DFT results

According to r²SCAN, tetragonal La$_{2}$RhIr$_{3}$Si$_{4}$ (space group P$\bar{4}$m2, no. 115) has a Fermi-level density of states g(E$_{F}$) in the presence of SOC of 0.37 per eV per atom and an E$_{coh}$ (SOC) of 6.19 eV atom⁻¹.
According to r²SCAN, cubic Pb$_{2}$MgTeO$_{6}$ (space group Fm$\bar{3}$m, no. 225) has a mean Bader effective charge Q$_{B}$ of Pb of 1.44 e, a mean Bader effective charge Q$_{B}$ of Mg of 1.78 e, a mean Bader effective charge Q$_{B}$ of Te of 3.47 e and a mean Bader effective charge Q$_{B}$ of O of -1.36 e.
At the r²SCAN level, pyrite-type RuS2 (space group Pa-3) shows a ratio of bulk to shear moduli (K/G) of 1.39, a compressional wave velocity of 7.64 km s⁻¹, a transverse sound velocity of 4.64 km s⁻¹, an average sound speed v$_{avg}$ of 5.12 km s⁻¹, a T$_{D}$ of 620 K and a minimum lattice thermal conductivity κ$_{min}$ of 1.6 W m-1 K-1.
At the r²SCAN level, monoclinic La$_{3}$Co$_{2}$Al$_{3}$ (space group C2/m, no. 12) shows an Al 3p electron count per atom (filled states) of 2.1 and a centre of gravity of the occupied Al 3p states with respect to the Fermi energy of -1.93 eV.
According to r²SCAN, tetragonal Y$_{2}$PSe (space group I4$_{1}$/amd, no. 141) has a L* (CIELAB colour) of 46, an a* of -14, a CIE b* of -14 and a C* (CIELAB color) of 20.
At the r²SCAN level, rhombohedral Ca$_{4}$Zn$_{3}$Al (space group R$\bar{3}$m, no. 166) shows an ε″ (interband, 3 eV) of 6.4 and an ε″ (interband, 5 eV) of 4.0.
At the HSE level, trigonal Rb$_{3}$Cu$_{2}$PdF$_{9}$ (space group P$\bar{3}$m1, no. 164) shows a calculated energy band gap of 2.63 eV.
At the r²SCAN level, ErPdPb (space group P-62m) shows a bulk modulus B of 96 GPa.
At the HSE level, rhombohedral TlYSe$_{2}$ (space group R$\bar{3}$m, no. 166) shows a calculated energy band gap of 1.75 eV.
At the r²SCAN level, orthorhombic SrPd$_{6}$In$_{6}$ (space group Immm, no. 71) shows a mean Bader effective charge Q$_{B}$ of Sr of 1.34 e, a mean Bader effective charge Q$_{B}$ of Pd of -0.58 e and a mean Bader effective charge Q$_{B}$ of In of 0.36 e.
At the r²SCAN level, hexagonal MgPd$_{2}$Sb (space group P6$_{3}$/mmc, no. 194) shows a calculated E$_{g}$ (with SOC) of 0.00 eV.
According to r²SCAN, orthorhombic LiMgPtO$_{4}$ (space group Imma, no. 74) has a Curie point T$_{c}$ of 116 K, a T$_{MFA}$ of 157 K, a Curie–Weiss θ of 157 K and a bandwidth of spin-wave excitations of 153 meV.
According to r²SCAN, rhombohedral LiCa$_{3}$PtO$_{6}$ (space group R$\bar{3}$c, no. 167) has a magnitude of the Pt spin magnetic moment with spin-orbit coupling of 0.21 μB and a total spin magnetic moment with spin-orbit coupling of 0.66 μB per formula unit.
According to r2SCAN shifted to the HSE06 gap + spin-orbit coupling, triclinic Pb(PF$_{6}$)Br (space group P1, no. 1) has a refractive index approximately perpendicular to (001) at a wavelength of 589 nm of 1.62, a n (λ = 589 nm, E at 8° to a) of 1.88 and a refractive index at 589 nm normal to the ac plane of 1.98.
According to r²SCAN, Hf2Ti3Zn3 (space group Pmmm) has a nearest-neighbour Ti–Zn distance of 2.82 Å, a nearest-neighbour Hf–Zn distance of 2.86 Å and a nearest-neighbour Hf–Ti distance of 2.91 Å.
According to r²SCAN, tetragonal Ag$_{8}$Zn (space group I4/mmm, no. 139) has a bulk modulus B of 105 GPa.
According to HSE, tetragonal FrKN$_{4}$ (space group I4$_{1}$/amd, no. 141) has a calculated energy band gap of 0.00 eV.
According to r²SCAN, monoclinic SrPd$_{3}$P (space group Cm, no. 8) has a L* (CIELAB colour) of 74, an a* of 2, a CIE b* of -1 and a C* (CIELAB color) of 2.
According to r²SCAN, SrCa3Hf4O12 (space group Pm) has a bulk modulus B of 169 GPa.
According to r²SCAN, Pd3CuGa2 (space group Ibam) has a density of electronic states at ε$_{F}$ of 0.27 per eV per atom.
According to r2SCAN+rVV10, KNaBa2I6 (space group R3) has an E$_{form}$ of -1.81 eV atom⁻¹.
At the r²SCAN level, orthorhombic Cm$_{2}$MoN$_{4}$ (space group Fddd, no. 70) shows a mean net atomic charge of curium from Bader analysis of 1.93 e, a mean Bader effective charge Q$_{B}$ of Mo of 2.16 e and a mean Bader effective charge Q$_{B}$ of N of -1.50 e.
At the r²SCAN level, tetragonal HfTiFe$_{2}$Ir$_{2}$Al$_{2}$ (space group P$\bar{4}$m2, no. 115) shows a ratio of bulk to shear moduli (K/G) of 1.63, a compressional wave velocity of 5.89 km s⁻¹, a transverse sound velocity of 3.42 km s⁻¹, an average sound speed v$_{avg}$ of 3.79 km s⁻¹, a T$_{D}$ of 470 K and a minimum lattice thermal conductivity κ$_{min}$ of 1.2 W m-1 K-1.
According to r²SCAN, orthorhombic Rh$_{6}$Ga$_{5}$Sn (space group Cmmm, no. 65) has a mean atomic volume of 14.1 Å³ per atom.